Computed values

O-substituted N dangling bond (three Ga back-bonds) near the Al₂SiO₅/GaN(0001) interface, at a depth of 1.3 Å in GaN, measured from interface 2 between its N face (0001̄) and Al₂SiO₅ by r²SCAN (remark: one site in one model; shallow levels aren't counted) => charge state stable throughout the band gap of GaN 0.00 e